Computed values

formula & system & functional & remark & core-level O 1s binding-energy shift (relative to its element's mean in the defect-free film, mean over the 4 sites where it's bonded to 1 In, 1 Ga and 2 Zn) [eV] & core-level Zn 2p binding-energy shift (relative to its element's mean in the defect-free film, mean over 14 sites) [eV] & core-level Zn 2p binding-energy shift (relative to its element's mean in the defect-free film, lowest of 14 sites) [eV] & core-level Zn 2p binding-energy shift (relative to its element's mean in the defect-free film, highest of 14 sites) [eV] & scatter (1σ) of the core-level Zn 2p binding-energy shift (over 14 sites) [eV] & core-level Zn 2p binding-energy shift (relative to its element's mean in the defect-free film, mean over the 10 sites where it's bonded to 4 O) [eV] \\
\hline
a-InGaZnO₄ (cooling rate 3 K/ps) & random atom, defects: none & r2SCAN ΔSCF & not checked against measurements; a learned potential made the glass & 0.30 & 0.02 & -0.59 & 0.38 & 0.31 & 0.09 \\